Cu₄NiPd (space group #123) by HSE06 (remark: doubtful: it includes the strain energy of another functional's geometry) → formation energy 0.0 eV atom⁻¹
ScTiPd2 (space group P4/mmm), (110) surface, 8.9 Å film by SOGGA (remark: doubtful: it includes the strain energy of another functional's geometry) → surface energy σ 1.5 J m⁻²